compound & space group & functional & calculated Eg (with SOC) [eV] \\
\hline
La4PtZn3 & P4/mmm, no. 123 & DFT (r2SCAN) & 0.00 \\